DFT results

compound, space group, theory, direction-averaged hole mass mh (harmonic mean) [m0]
BaCu2HfSe4, I222, DFT-PBEsol, 0.457